compound & space group & method & magnetization M [Bohr magnetons per atom] \\
\hline
Sc7Ge2Te2 & Imm2 & DFT-r2SCAN & 0.00 \\
BaAuSb & P63/mmc & DFT-r2SCAN & 0.00 \\
Sc2Zn2In & P4/mbm & DFT-r2SCAN & 0.00 \\
Y7TaPd40Sn8 & I4/mmm & DFT-r2SCAN & 0.00 \\